Crystal, Space group, Functional, Direct absorption edge (α = 1 μm⁻¹) [eV], Computed energy difference ΔE (absorption onset minus band gap) [eV], Direct absorption edge (α = 10 μm⁻¹) [eV], 589 nm absorption coefficient due to k-conserving transitions [per μm], Ideal solar conversion efficiency of a 0.5 micron thick PV cell without phonon-assisted absorption [%]
KTlUO4, I4mm, r²SCAN shifted to the HSE06 gap, 3.98, 0.32, 4.58, 0.00, 0.1
Gd3Y13O24, C2, r²SCAN shifted to the HSE06 gap, 5.62, 0.12, 6.38, 0.00, 0.0
C10H12INO6S, P1, r²SCAN+rVV10 shifted to the HSE06 gap, 4.81, 0.01, 4.98, 0.00, 0.0
Cs2Ru(NO)(C2O4)Cl3, P-1, r²SCAN shifted to the HSE06 gap, 4.04, 0.72, 4.13, 0.00, 0.7
CoSn(PO4)2, P21/m, r²SCAN+U shifted to the HSE06 gap, 4.50, 0.95, 5.86, 0.00, 0.0
CsNaAgCl3, P21/m, r²SCAN+rVV10 shifted to the HSE06 gap, 4.24, 0.08, 6.36, 0.00, 0.0
KTl(BH4)2, R-3m, r²SCAN shifted to the HSE06 gap, 5.79, 0.42, 6.00, 0.00, 0.0
C9H12N2O6, P1, r²SCAN+rVV10 shifted to the HSE06 gap, 4.34, 0.01, 4.48, 0.00, 0.0
Re2O5(SO4)2, Pba2, r²SCAN+rVV10 shifted to the HSE06 gap, 3.99, 0.01, 4.10, 0.00, 0.0
PbHfF6, Cmme, r²SCAN shifted to the HSE06 gap, 6.92, 0.28, 7.08, 0.00, 0.0
C12H12BIN8Pb, P-1, r²SCAN+rVV10 shifted to the HSE06 gap, 4.65, 0.13, 4.89, 0.00, 0.0
GdMnTeO6, C2/c, r²SCAN+U shifted to the HSE06 gap, 3.02, 0.17, 4.72, 0.00, 3.5
CuCdZnF6, P-31c, r²SCAN shifted to the HSE06 gap, 5.17, 0.78, 7.35, 0.00, 0.0
Li5NCl2, R-3m, r²SCAN shifted to the HSE06 gap, 3.27, 0.14, 4.13, 0.00, 2.2
C4H5N3BrCl, P-1, r²SCAN+rVV10 shifted to the HSE06 gap, 3.39, 0.02, 3.82, 0.00, 1.7
NaPuSn2Cl8, P-1, r²SCAN+rVV10 shifted to the HSE06 gap, 4.45, 1.15, 5.90, 0.00, 0.5